Simulation summary

Task: estimate the DFT (PBEsol) result for ordered Si₂.₅Ge₀.₅N₄ (No. 6) (+2.4% uniaxial strain along [010]).
Answer: lattice constant a 7.641 Å, lattice parameter b 3.009 Å, lattice parameter c 7.664 Å, theoretical density 3.529 g/cc, nearest-neighbor distance averaged over all atoms 1.744 Å and minimum first-shell coordination distance d_min of N 1.722 Å

Task: estimate the rev-vdW-DF2 result for Si5C4Sn (R3m) (at 4.5 GPa).
Answer: lattice constant a 3.052 Å, lattice parameter c 47.97 Å, theoretical density 3.954 g/cc, nearest-neighbor distance averaged over all atoms 1.901 Å, minimum first-shell coordination distance d_min of Sn 2.249 Å and distance from tin to the furthest atom in its first coordination sphere 2.249 Å